Calculated properties

Q: What does r2SCAN meta-GGA give for AgNa₂Cs₃F₉ in P3̄m1, no. 164?
A: The Fermi-level density of states is 0.59 per eV per atom.

Task: estimate the r2SCAN meta-GGA result for Ru₂NbHf in P4/mmm, no. 123.
Answer: imaginary part of the interband dielectric function at 0.5 eV 54, imaginary part of the interband dielectric function at 0.75 eV 35, imaginary part of the interband dielectric function at 1 eV 27, imaginary part of the interband dielectric function at 1.25 eV 23, imaginary part of the interband dielectric function at 1.5 eV 20 and imaginary part of the interband dielectric function at 2 eV 24